At the DFT-r2SCAN level, a C-for-As substitution (C_As) in cubic BAs [F-43m] (tetrahedral Td center with net charge -1) shows a mean distance from C to 4 B neighbours (for the defect's C, 64-site cell, one k-point) of 1.730 Å and a net spin moment of 0 μB.